Q: What does SevenNet-l3i5 (machine-learned potential) give for InGa$_{2}$N$_{3}$ [P3m1]?
A: The cell volume per atom is 13 Å3/atom.

Task: estimate the HSE06 result for TaAgAl [I4mm].
Answer: computed bandgap energy 0.0 eV

Task: estimate the r2SCAN result for Cu$_{2}$BeSiS$_{3}$Se [Cm].
Answer: static ε$_{r}$ 9

Task: estimate the PBEsol result for CrB-type ScSi [Cmcm] (-3% strain applied along the [010] axis).
Answer: DOS within ~0.2 eV of E$_{F}$ 0.515 states/eV per atom, avg. Fermi velocity v$_{F}$ 4.335 10⁵ m/s, energy relative to the unstrained structure 12.91 meV/atom and applied uniaxial stress (σ > 0 for tension) -8.050 GPa